DFT results

* MgHf2Zr in P4mm: DFT-LDA calculated band gap 0.0 eV
* Cd4Zn4S7Se in P3m1, #156: MN15 calculated band gap 3.1 eV